With HSE06, we obtain for Os on the Si site in β-trisilicon tetranitride in P6_3/m, #176 (charge q = +2, electron spin 1, symmetry ≈ Cs) (remark: the ground state is unsure) a total nitrogen spin population of 0.87 electrons, a total osmium spin population of 1.04 electrons and a total silicon spin population of 0.09 electrons.